1. orthorhombic N<sub>2</sub>NbV (space group No. 25), (001) plane strained biaxially by +1.6%, remaining dimensions unchanged: DFT-PBE lowest Γ-point phonon frequency excluding acoustic modes (imaginary reported as negative) 249.0 cm-1